DFT results

Formula, Symmetry, System, Functional, Remark, Average DOS within approximately ±0.2 eV of the Fermi level [states/eV per atom]
BaNiSi, P4/nmm, "(100) surface, 12.0 Å film", DFT-PBEsol, -, 0.801
orthorhombic NiS2 (nickel disulfide), Pnnm, "(1 0 0) surface plane, thickness t = 4.5 Å", r2SCAN+rVV10, -, 0.752
rhombohedral SrMg2Ag2Sn2(10-10), R-3m, thickness t = 4.1 Å, DFT-PBEsol, doubtful, 0.426
CaZn2AlSi, I-4m2, -, rev-vdW-DF2, -, 0.186